We ran r2SCAN+rVV10 on (Li, Nb)-codoped w-GaN with Li on 16.7% and Nb on 16.7% of cation sites (zero external stress, random alloy modelled by one Ga₃₂Li₈Nb₈N₄₈ SQS, no domain walls) (remark: not checked against measurements; the gap is narrow, which makes responses unsure) and found that its C11 is 248 GPa, its C12 is 113 GPa, its C13 is 85 GPa, its C33 is 198 GPa and its C44 is 71 GPa.

We ran r2SCAN+rVV10 on cation-deficient wurtzite GaN with 6.25% of cation sites vacant to compensate Zr on 18.8% of cation sites (zero external stress, random alloy modelled by one Ga₃₆Zr₉N₄₈ SQS, no domain walls) (remark: not checked against measurements) and found that its C11 is 268 GPa, its C12 is 125 GPa, its C13 is 99 GPa, its C33 is 286 GPa and its C44 is 71 GPa.

We ran hybrid DFT (HSE06) on polar orthorhombic (Pca21) Hf0.5Zr0.5O2 with Al on 6.25% of the cation sites and W on 3.12% of the cation sites (stress-free, one quasi-random Zr15Hf14Al2WO64 cell, single domain, axis 1 the long one and 3 along the polarization as counted from fluorite) (remark: not checked against measurements) and found that its C11 is 241 GPa, its C22 is 383 GPa, its C33 is 378 GPa, its C23 is 123 GPa, its C13 is 58 GPa and its C12 is 97 GPa.

When the polar Pca2₁ phase of HfO₂ with 6.25 cat.% Y and 6.25 cat.% Nb (at zero stress, single quasirandom Hf₂₈Y₂Nb₂O₆₄ supercell without domain walls, tensor axes: 1 long axis, 3 along P (P = 0 in fluorite)) is calculated with r2SCAN+rVV10 (remark: not checked against measurements), the C11 is 391 GPa, the C22 is 406 GPa, the C33 is 393 GPa, the C23 is 131 GPa, the C13 is 115 GPa and the C12 is 151 GPa.

When (Ca, Hf)-codoped w-AlN with Ca on 25% and Hf on 25% of cation sites (zero external stress, random alloy modelled by one Al₂₄Ca₁₂Hf₁₂N₄₈ SQS, no domain walls) is calculated with DFT-PBEsol (remark: not checked against measurements), the C11 is 221 GPa, the C12 is 129 GPa, the C13 is 108 GPa, the C33 is 134 GPa and the C44 is 74 GPa.

We ran DFT-PBEsol on polar orthorhombic (Pca21) Hf0.5Zr0.5O2 with Zn on 9.38% of the cation sites and compensating vacancies on 4.69% of the O sites (stress-free, one quasi-random Zr15Hf14Zn3O61 cell, single domain, axis 1 the long one and 3 along the polarization as counted from fluorite) (remark: not checked against measurements; linear only in small strains) and found that its C11 is 322 GPa, its C22 is 339 GPa, its C33 is 340 GPa, its C23 is 117 GPa, its C13 is 104 GPa and its C12 is 132 GPa.

When wurtzite Al0.67Sc0.33N with La on 16.7% of the cation sites ((0001) film at +3% biaxial strain, one quasi-random Al24Sc16La8N48 cell, single domain) is calculated with DFT (LDA) (remark: not checked against measurements), the C11 is 198 GPa, the C12 is 119 GPa, the C13 is 114 GPa, the C33 is 153 GPa and the C44 is 86 GPa.

We ran r2SCAN+rVV10 on samarium-doped ZrO₂ in the polar Pca2_1 phase, Sm on 6.25% of cation sites with compensating V_O on 1.56% of O sites (at zero stress, single quasirandom Zr₃₀Sm₂O₆₃ supercell without domain walls, tensor axes: 1 long axis, 3 along P (P = 0 in fluorite)) (remark: not checked against measurements) and found that its C11 is 351 GPa, its C22 is 364 GPa, its C33 is 358 GPa, its C23 is 120 GPa, its C13 is 109 GPa and its C12 is 140 GPa.

When polar orthorhombic Hf₀.₅Zr₀.₅O₂ with Ce substituting for 6.25% of the cations ((111) film with εxx = εyy = +1% in the film plane, one quasirandom Hf₁₅Zr₁₅Ce₂O₆₄ supercell, monodomain, index 1 for the long axis, index 3 for the polarization direction relative to fluorite) is calculated with DFT (r2SCAN) (remark: not checked against measurements), the C11 is 318 GPa, the C22 is 383 GPa, the C33 is 379 GPa, the C23 is 124 GPa, the C13 is 91 GPa and the C12 is 121 GPa.

We ran r2SCAN+rVV10 on wurtzite AlN with Mg on 6.25% of the cation sites and W on 2.08% of the cation sites (stress-free, one quasi-random Al44Mg3WN48 cell, single domain) (remark: not checked against measurements) and found that its C11 is 382 GPa, its C12 is 138 GPa, its C13 is 108 GPa, its C33 is 336 GPa and its C44 is 115 GPa.

When thulium-doped HfO₂ in the polar Pca2_1 phase, Tm on 12.5% of cation sites with compensating V_O on 3.12% of O sites (at zero stress, single quasirandom Hf₂₈Tm₄O₆₂ supercell without domain walls, tensor axes: 1 long axis, 3 along P (P = 0 in fluorite)) is calculated with DFT-PBEsol (remark: not checked against measurements), the C11 is 334 GPa, the C22 is 374 GPa, the C33 is 378 GPa, the C23 is 131 GPa, the C13 is 114 GPa and the C12 is 145 GPa.

We ran hybrid DFT (HSE06) on wurtzite AlN doped with Y (16.7% of all cation sites), with the dopants restricted to alternating c-planes (relaxed lattice, Al₄₀Y₈N₄₈ simulation cell, single ferroelectric domain) (remark: not checked against measurements) and found that its C11 is 316 GPa, its C12 is 133 GPa, its C13 is 118 GPa, its C33 is 298 GPa and its C44 is 90 GPa.

When scandium-doped Hf₀.₇₅Zr₀.₂₅O₂ in the polar Pca2_1 phase, Sc on 6.25% of cation sites with compensating V_O on 1.56% of O sites (at zero stress, single quasirandom Hf₂₃Zr₇Sc₂O₆₃ supercell without domain walls, tensor axes: 1 long axis, 3 along P (P = 0 in fluorite)) is calculated with DFT (LDA) (remark: not checked against measurements), the C11 is 409 GPa, the C22 is 402 GPa, the C33 is 397 GPa, the C23 is 138 GPa, the C13 is 134 GPa and the C12 is 167 GPa.

We ran DFT (r2SCAN) on Nb/N co-substituted polar orthorhombic ZrO₂, Nb at 3.12% of the cation sublattice and N at 1.56% of the anion sublattice (at zero stress, single quasirandom Zr₃₁NbO₆₃N supercell without domain walls, tensor axes: 1 long axis, 3 along P (P = 0 in fluorite)) (remark: not checked against measurements) and found that its C11 is 347 GPa, its C22 is 386 GPa, its C33 is 383 GPa, its C23 is 126 GPa, its C13 is 100 GPa and its C12 is 130 GPa.

When La-substituted polar orthorhombic ZrO₂ with La on 6.25% of cation sites, having compensating vacancies on 1.56% and uncompensated vacancies on 1.56% of its O sites (at zero stress, single quasirandom Zr₃₀La₂O₆₂ supercell without domain walls, tensor axes: 1 long axis, 3 along P (P = 0 in fluorite)) is calculated with DFT (r2SCAN) (remark: not checked against measurements; the gap is narrow, which makes responses unsure), the C11 is 319 GPa, the C22 is 348 GPa, the C33 is 346 GPa, the C23 is 116 GPa, the C13 is 97 GPa and the C12 is 124 GPa.

We ran DFT (LDA) on anion-substituted wurtzite Al₀.₆₇Sc₀.₃₃N with 2.08 C and 2.08 O atoms per 100 anion sites (zero external stress, random alloy modelled by one Al₃₂Sc₁₆CN₄₆O SQS, no domain walls) (remark: not checked against measurements) and found that its C11 is 310 GPa, its C12 is 161 GPa, its C13 is 139 GPa, its C33 is 188 GPa and its C44 is 103 GPa.

When polar orthorhombic (Pca21) HfO2 with Sc on 6.25% of the cation sites and Ta on 6.25% of the cation sites (stress-free, one quasi-random Hf28Sc2Ta2O64 cell, single domain, axis 1 the long one and 3 along the polarization as counted from fluorite) is calculated with DFT (r2SCAN) (remark: not checked against measurements), the C11 is 375 GPa, the C22 is 412 GPa, the C33 is 405 GPa, the C23 is 131 GPa, the C13 is 106 GPa and the C12 is 142 GPa.

We ran DFT (LDA) on wurtzite GaN with Mg on 4.17% of the cation sites and Ti on 4.17% of the cation sites (stress-free, one quasi-random Ga44Mg2Ti2N48 cell, single domain) (remark: not checked against measurements) and found that its C11 is 349 GPa, its C12 is 139 GPa, its C13 is 105 GPa, its C33 is 378 GPa and its C44 is 91 GPa.

We ran DFT (LDA) on polar orthorhombic HfO₂ with Ce substituting for 18.8% of the cations (at zero stress, single quasirandom Hf₂₆Ce₆O₆₄ supercell without domain walls, tensor axes: 1 long axis, 3 along P (P = 0 in fluorite)) (remark: not checked against measurements) and found that its C11 is 381 GPa, its C22 is 405 GPa, its C33 is 394 GPa, its C23 is 153 GPa, its C13 is 141 GPa and its C12 is 167 GPa.

We ran DFT (r2SCAN) on polar orthorhombic (Pca21) ZrO2 with Y on 12.5% of the cation sites and F on 6.25% of the anion sites (stress-free, one quasi-random Zr28Y4O60F4 cell, single domain, axis 1 the long one and 3 along the polarization as counted from fluorite) (remark: not checked against measurements) and found that its C11 is 340 GPa, its C22 is 365 GPa, its C33 is 362 GPa, its C23 is 126 GPa, its C13 is 104 GPa and its C12 is 133 GPa.

When polar orthorhombic (Pca21) HfO2 with Sc on 12.5% of the cation sites and compensating vacancies on 3.12% of the O sites ((001) film at +2% biaxial strain, one quasi-random Hf28Sc4O62 cell, single domain, axis 1 the long one and 3 along the polarization as counted from fluorite) is calculated with DFT (LDA) (remark: not checked against measurements), the C11 is 314 GPa, the C22 is 369 GPa, the C33 is 357 GPa, the C23 is 116 GPa, the C13 is 99 GPa and the C12 is 105 GPa.

We ran r2SCAN+rVV10 on oxygen-deficient ferroelectric o-phase HfO₂ (Pca2_1), uncompensated, O-site vacancy fraction 1.56% (-2% biaxially strained single-domain (111) film, Hf₃₂O₆₃ cell, axes 1 and 3 along the long axis and the fluorite-referenced polarization, respectively) (remark: not checked against measurements) and found that its C11 is 457 GPa, its C22 is 428 GPa, its C33 is 393 GPa, its C23 is 142 GPa, its C13 is 143 GPa and its C12 is 191 GPa.

When gallium-doped ZrO₂ in the polar Pca2_1 phase, Ga on 12.5% of cation sites with compensating V_O on 3.12% of O sites ((111) film with εxx = εyy = +2% in the film plane, one quasirandom Zr₂₈Ga₄O₆₂ supercell, monodomain, index 1 for the long axis, index 3 for the polarization direction relative to fluorite) is calculated with DFT-PBEsol (remark: not checked against measurements; the polar phase is strongly distorted), the C11 is 248 GPa, the C22 is 335 GPa, the C33 is 339 GPa, the C23 is 116 GPa, the C13 is 72 GPa and the C12 is 96 GPa.

When Pca2_1 ZrO₂:(Al,Ge) with 12.5% Al and 6.25% Ge on the cation sublattice and 3.12% charge-compensating V_O on the O sublattice (at zero stress, single quasirandom Zr₂₆Al₄Ge₂O₆₂ supercell without domain walls, tensor axes: 1 long axis, 3 along P (P = 0 in fluorite)) is calculated with r2SCAN+rVV10 (remark: not checked against measurements; the polar phase is strongly distorted), the C11 is 252 GPa, the C22 is 340 GPa, the C33 is 314 GPa, the C23 is 123 GPa, the C13 is 73 GPa and the C12 is 106 GPa.